First-principles data

[DFT-HSE06] InGaZnO4 [P2/m], Tc substituting for Ga, Ga and Zn ordered in rows, charge +1, spin 3/2, about Cs symmetry, nucleus: In with 6 O at 2.15 to 2.32 Å, 3.72 Å from the atom with the most spin (remark: the isotropic part lacks core polarization): smallest-magnitude principal component of the indium-115 hyperfine interaction = 10.4 MHz, A(¹¹⁵In) principal value (second largest in magnitude) = 10.5 MHz, ¹¹⁵In HFC tensor principal value of greatest magnitude = 14.0 MHz
[transition-state theory on r²SCAN+rVV10] Si(001)-(2×1), bare except at the reaction site, reaction F* + H* → HF(g) (recombinative desorption) at facing atoms of two dimer rows (Si-F and Ge-H), 2.36 nm² cell (remark: this method missed its lab check on barriers; a bare dimer is flat rather than buckled in some state; a spin crossing wasn't calculated; a state with two lone dangling bonds may have a lower, spin-polarized form): lg(k/s⁻¹) at 400 °C = -8.5, lg(k/s⁻¹) at 600 °C = -3.5, lg(k/s⁻¹) at 800 °C = -0.3, lg(k/s⁻¹) at 1000 °C = 1.9
[DFT-HSE06] zinc-blende InP [F-43m], P-Sn pair (P_In–Sn_In), in its lowest form at each charge (remark: the pair may not be bound): variation in defect formation energy with Fermi level at the top of the valence band, charge state +2, isotropic volume change of -1.5% = -51 meV, variation in defect formation energy with Fermi level at the top of the valence band, charge state +2, isotropic volume change of +1.5% = 46 meV, ΔEf at -2% biaxial strain in the (001) plane, lowest-energy defect orientation, q = +2, EF = E_VBM = 52 meV, ΔEf at +2% biaxial strain in the (001) plane, lowest-energy defect orientation, q = +2, EF = E_VBM = 267 meV, E_form(ε = -1%) − E_form(ε = 0), uniaxial σ ∥ [110], q = +2, EF = EV, lowest-energy orientation = 55 meV, E_form(ε = +1%) − E_form(ε = 0), uniaxial σ ∥ [110], q = +2, EF = EV, lowest-energy orientation = 30 meV
[DFT-PBEsol] non-polar orthorhombic (Pbcn) HfO2 with S on 1.56% of the anion sites, stress-free, Hf32O63S cell (remark: not checked against measurements): energy above the polar orthorhombic phase (Pca2_1) = 46.9 meV per formula unit
[DFT-r2SCAN] amorphous 3:1:1 indium-gallium-zinc oxide, Zn atom (bonded to 3 O; to 4 O without the defect; 2.48 Å from the defect) at an O vacancy (charge 0; the missing O was bonded to 3 In and 1 Zn; nearest metals In at 2.0 Å, In at 2.1 Å, Zn at 2.5 Å, In at 2.7 Å and Zn at 2.9 Å) (remark: not checked against measurements; a learned potential made the glass; it may ionize in a larger cell; with the core hole its sign may differ): Zn 1s binding energy shift in the initial-state approximation, relative to the Zn mean in the pristine film = 0.66 eV, initial-state ΔBE(Zn 1s) vs. the same atom without the defect = 0.67 eV
[harmonic transition-state theory on r²SCAN+rVV10//rev-vdW-DF2] reaction Ir(EtCp)(cod)* → Ir(cod)* + (EtCp)* on Ir(211) precovered with 7.7 NH per nm², 1.82 nm² cell, cod: 1,5-cyclooctadiene (remark: the same calculation in rev-vdW-DF2 missed its lab check on clean surfaces' barriers; an adsorbed state may be short-lived; the saddle has no imaginary mode on a rigid slab; DFT didn't follow the whole path; may be too fast, as any rise to the separated fragments isn't counted): log₁₀ of the forward rate constant kf (s⁻¹) at 200 °C = 0.9, log₁₀ of the forward rate constant kf (s⁻¹) at 300 °C = 3.0, log₁₀ of the forward rate constant kf (s⁻¹) at 400 °C = 4.5
[r²SCAN on HSE06 geometries] wurtzite GaN [P63mc], Cd on Ga's site next to Ge on Ga's site, charge +1, spin 1/2, about C1 symmetry, nucleus: Ga with 4 N at 1.92 to 1.97 Å, 1.94 Å from the atom with the most spin (remark: the isotropic part lacks core polarization; in a test radical the isotropic part was over 25% off the all-electron value): isotropic hyperfine parameter a(⁶⁹Ga) = -75.3 MHz, dipolar hyperfine coupling T(⁶⁹Ga) (A∥ = A_iso + 2T) = 1.51 MHz
[r²SCAN+rVV10] HCOOH on the aminated (001) surface of monoclinic HfO2, carrying 3.8 bridging NH2 and 3.8 bridging OH groups per nm², coverage 0.95 per nm², intact (remark: not checked against measurements; the surface is metastable, as it has a lower form; at best metastable, as a reacted form is lower in r2SCAN+rVV10): adsorption energy, defined as E(adsorbate/surface) − E(surface) − E(free adsorbate) = -1.01 eV
[CCSD(T)//ωB97X-D3(BJ)] gas-phase dissociative electron attachment e⁻ + BMe2(CH2tBu) → BMe2⁻ + CH2tBu (remark: not checked against measurements): Eth (thermochemical, 0 K) = 4.09 eV
[harmonic transition-state theory on optB88-vdW//rev-vdW-DF2] reaction iPr-dad* → CH3CH(CH3)NCHCHNC(CH3)CH3* + H* on Ni(111), iPr-dad: 1,4-diisopropyl-1,4-diazabutadiene (remark: the same calculation in rev-vdW-DF2 missed its lab check on barriers): log₁₀ of the forward rate constant kf (s⁻¹) at 200 °C = 5.7, log₁₀ of the forward rate constant kf (s⁻¹) at 300 °C = 6.9, log₁₀ of the forward rate constant kf (s⁻¹) at 400 °C = 7.8, log10(k_rev/s⁻¹) at 300 °C, per site at unit coverages = 3.9, log10 of the fraction of gas-phase collisions with the surface that lead to reaction at 300 °C = 0.0
[G0W0@ωB97X-D3(BJ)//ωB97X-D3(BJ)] gaseous Nb(tBu)Cl4, name: (tert-butyl)tetrachloroniobium (remark: not checked against measurements): vertical ionization energy from occupied level 13 (counted from the HOMO, degenerate levels as one) = 15.7 eV, vertical ionization energy from occupied level 14 (counted from the HOMO, degenerate levels as one) = 16.2 eV, vertical ionization energy from occupied level 15 (counted from the HOMO, degenerate levels as one) = 18.6 eV, vertical ionization energy from occupied level 16 (counted from the HOMO, degenerate levels as one) = 22.9 eV, vertical ionization energy from occupied level 17 (counted from the HOMO, degenerate levels as one) = 24.5 eV, vertical ionization energy from occupied level 18 (counted from the HOMO, degenerate levels as one) = 25.2 eV
[DFT-HSE06] rutile TiO2 [P42/mnm], Ir on Ti's site, net spin 1 μB at charge 0 and 0 μB at charge -1 (remark: depends on the cell's size): ΔQ (0/-1) = 2.48 amu^½ Å, largest atom displacement on changing charge state, 0/-1 = 0.12 Å
[r²SCAN+rVV10//rev-vdW-DF2] SiCl2SiCl3 adsorbed on the silicon-terminated (112) face of tetragonal WSi2 already covered with 4.8 nitrogen atoms per square nanometer, 1.24 nm² cell (remark: the same calculation in rev-vdW-DF2 missed its lab check on clean surfaces; the surface itself rearranges; the layer rearranges into a lower form than its reference; an adsorbed state may be short-lived): adsorption energy difference from the bare surface (positive if weaker) = 0.22 eV
[PBE0-D3(BJ)/SMD//B3LYP-D4] SiH(SiH3)F-H + HF (Si-H cleavage in water, Si cluster model), 3 further explicit waters, etchant at 1 mol/L, associative path (remark: this method missed its lab check): Gibbs free energy barrier at 25 °C (largest rise from the reactants or any preceding minimum) = 51.4 kJ mol⁻¹, log10 of the per-bond transition state theory rate in s⁻¹ at 25 °C in 1 M etchant = 3.8
[LAK on r²SCAN geometries] amorphous indium zinc oxide with an atomic In:Zn ratio of 1:2, O atom (bonded to 1 In and 3 Zn; 2.44 Å from the defect) at interstitial H (charge +1; as a hydroxyl; nearest metals Zn at 2.3 Å, Zn at 2.5 Å, Zn at 2.5 Å, In at 2.6 Å and Zn at 2.7 Å) (remark: such values missed their lab check; a learned potential made the glass): ¹⁷O quadrupolar coupling constant C_Q = 3.55 MHz
[r²SCAN with HSE06 band edges] Al7BN8 [Cm], interstitial Au atom, an ordered alloy, in the growth that favours it most, with chemical potentials relative to the elements of 0 eV for Au (remark: a lower state may be missing; an unsure finite-size correction; not checked against measurements): formation energy at the VBM for charge state +3 = 2.48 eV
[r²SCAN+rVV10] bare InAs(110) surface with no adsorbates, band of the antisymmetric deformation of CH3 bonded to Si (mixed with the antisymmetric deformation of CH3 bonded to N; 7 modes per cell) at the reacting site after the step SiMe3(NMe2) → SiMe3* + NMe2*, 1.6 nm² cell (remark: the product may have lower forms): harmonic wavenumber of the lowest mode in the band = 1419 cm-1, harmonic wavenumber of the highest mode in the band = 1451 cm-1
[DFT-HSE06] dangling-bond center P2O≡In• near the interface between HfO2 and an In-terminated InP(001) substrate, 0.9 Å into the InP from interface 2, the lower cation-terminated (001) face of InP against HfO2, total charge +1, reaction: In-H → bare In + H in a nearby bond (remark: one path at one site in one model; an end point may not be fully relaxed; the path dips below its start; not checked against measurements): energy of the initial state relative to the neutral passivated site alone and a hole at the valence edge of InP = 0.08 eV
[DD-r²SCAN] HfZrO4 [Pc], vacancy-H pair (V_O–H_i), on the O site with 2 Hf + 1 Zr neighbours at a mean 2.11 Å, net spin 1 μB at charge +2 and 0 μB at charge +1, in a metastable form at charge +1 (remark: one charge is never the lowest (negative U); the pair isn't bound at some charges; such values missed their lab check): Eem^vert (e⁻ capture, initial q = +2) = 0.92 eV, vertical photoionization energy for electron emission from charge state +1 = 2.79 eV
[HSE06-D3(BJ)//r²SCAN+rVV10] Si(111), with one H on each top Si atom, reaction Si-H* + SiH(NMe2)3 → Si-SiH(NMe2)2* + HNMe2 (ligand exchange on a hydrogen-ended surface), 1.15 nm² cell (remark: not checked against measurements; a higher saddle may lie on the way; the saddle covers only part of the step): forward barrier from the adsorbed state = 1.28 eV, saddle-point energy relative to the reactant asymptote = 0.62 eV, activation barrier for the reverse reaction, starting from the adsorbed products = 1.04 eV, effective barrier with desorption included (largest climb from any state to a later one along the reaction path) = 1.28 eV
[r²SCAN molecular dynamics] BN [F-43m], recoiling N atom, bonded to 4 B, 184-atom cell at 0 K, kicked about 3° off [110], 33° from pointing at a bonded neighbour, on a line that passes 0.1 Å from the N atom 2.5 Å ahead (remark: not checked against measurements): threshold displacement energy for any permanent damage = 28.4 eV, TDE for Frenkel pair production (PKA or any other atom) = 28.4 eV
[LAK on r²SCAN geometries] amorphous indium zinc oxide with an atomic In:Zn ratio of 1:3, O atom (bonded to 1 In and 3 Zn; 3.37 Å from the defect) at an O vacancy (charge +2; the missing O was bonded to 1 In and 2 Zn; nearest metals Zn at 2.2 Å, In at 2.2 Å, Zn at 2.2 Å, Zn at 2.5 Å and Zn at 2.8 Å) (remark: such values missed their lab check; a learned potential made the glass): ¹⁷O quadrupolar coupling constant C_Q = -1.60 MHz
[RPBE//r²SCAN+rVV10] α-cristobalite SiO2(101) with 4.9 Q3 silanols (single Si-OH) per nm², reaction O-Ru(C5H5)* + O3 → O-Ru(C5H5O3)* (oxidant's insertion; following O-H* + RuCp2 → O-Ru(C5H5)* + CpH; the grafted Ru is bonded to one O and one OH of the surface), 1.63 nm² cell (remark: not checked against measurements; a barrierless path may exist; a spin crossing wasn't calculated; its electronic state is in doubt; one determinant describes ozone poorly): ΔETS with reactants at infinite separation as reference = 0.42 eV, reverse activation barrier, largest minimum-to-saddle rise = 0.66 eV
[r²SCAN+rVV10] (000-1) face of 4H-SiC with one hydrogen atom bonded to every surface carbon atom, etch step (*Si)3CH + CF3(g) → (*Si)3C• + CHF3(g) (CF3• taking H), 0.98 nm² cell (remark: on the hexagonally stacked one of this polytype's two terraces): slab HOMO energy vs. vacuum before the reaction step = -4.09 eV, slab LUMO energy vs. vacuum before the reaction step = -1.16 eV, Δμ⊥ per cell (initial surface → TS, outward positive) = -0.28 e Å
[r²SCAN molecular dynamics] TiN(100) slab, bare before N was replaced by 2 O at 11.2 per nm², recoil ejection of TiO from the surface, kick along the outward normal to the group TiO as a whole with ligands that it shared with its neighbours, which has 4 Ti-O and 2 O-Ti bonds to the surface and whose Ti lies 0.44 Å below the highest atom, 0.71 nm² cell at 0 K, one trajectory after a recoil of 11.08 eV: highest force resisting detachment of TiO from the surface = 4.33 eV/Å, distance risen by the TiO when the restoring force peaks = 1.31 Å, TiO exit angle relative to the normal as it clears the surface = 32 degrees, translational kinetic energy of TiO parallel to the surface at the moment of escape = 0.16 eV, rotational and vibrational kinetic energy of TiO on leaving the surface = 0.34 eV, E_kin of the slab at the instant the ejected TiO clears the surface = 1.74 eV
[harmonic transition-state theory on optB88-vdW//rev-vdW-DF2] CH3NCH2* → CH3NCH* + H* on Al/Ru-terminated RuAl(110) (remark: the same calculation in rev-vdW-DF2 missed its lab check on barriers): log10(k_rev/s⁻¹) at 300 °C, per site at unit coverages = 7.3, log10 of the fraction of gas-phase collisions with the surface that lead to reaction at 300 °C = 0.0
[RPBE//rev-vdW-DF2] OH adsorbed on Mo(321) precovered with 7.2 Br per nm², 1.11 nm² cell (remark: the same calculation in rev-vdW-DF2 missed its lab check on clean surfaces): formation energy relative to H2O(g) and H2(g) = -0.53 eV, adsorption energy difference from the bare surface (positive if weaker) = 0.92 eV
[RPBE//rev-vdW-DF2] the reaction Si2H6* → 2 SiH3* on Si-terminated NbSi2(10-12) precovered with 5.2 I per nm², 1.53 nm² cell (remark: the surface itself rearranges; an adsorbed state may be short-lived; the layer rearranges into a higher form than its reference, and a lower one may exist; no saddle, and the path may rise further; the reactant is unbound in this method, so this means little): Ea along the proposed path (from the adsorbed reactant) = 1.92 eV
[rev-vdW-DF2] bilayer of GaSe-type GaInS2 (S-In-Ga-S from the bottom) on SnSe2 midway between AbC AccA and AbC BaaB stacking, sites lettered from the bottom, anions in capitals, strained to a common lattice (remark: not checked against measurements): potential step ΔV (upper minus lower vacuum) = 257.3 mV
[HSE06-D3(BJ)//r²SCAN+rVV10] hydroxylated bixbyite In2O3(111), with 3.4 bridging OH per nm², reaction O-H* + InI3 → O-InI2* + HI (first ligand exchange), 1.78 nm² cell (remark: not checked against measurements): adsorption energy before reaction, E(adsorbed) − E(separated) = -2.83 eV, reaction energy from separated reactants to separated products = -0.51 eV, reaction energy at the most stable site found, from separated reactants to separated products = -0.61 eV
[DFT (LDA)] polar orthorhombic (Pca21) ZrO2, clamped to the polar phase's (101) plane at +1% biaxial strain, in its own lowest orientation (remark: not checked against measurements): shortest axis of the pseudocubic unit cell = 5.027 Å, middle pseudocubic lattice parameter = 5.066 Å, largest of the three pseudocubic cell lengths = 5.229 Å
[transition-state theory on HSE06-D3(BJ)//r²SCAN+rVV10] bare zinc-blende ZnS(110), etch step COF2(g) → COF (on 1 S) + F (on 1 Zn) (COF2 breaking its C-F bond), 1.22 nm² cell (remark: not checked against measurements; a lower path may exist): log10 of the rate in s⁻¹ at which a free site reacts over the barrier with the gas at 1 Torr, 25 °C = -10.6, log10 of the rate in s⁻¹ at which a free site reacts over the barrier with the gas at 1 Torr, 250 °C = -5.6, log10 of the rate in s⁻¹ at which a free site reacts over the barrier with the gas at 1 Torr, 600 °C = -2.8, log10 k (k in s⁻¹) at 25 °C, starting from the adsorbed state = -6.9, log10 k (k in s⁻¹) at 250 °C, starting from the adsorbed state = 1.2, log10 k (k in s⁻¹) at 600 °C, starting from the adsorbed state = 5.5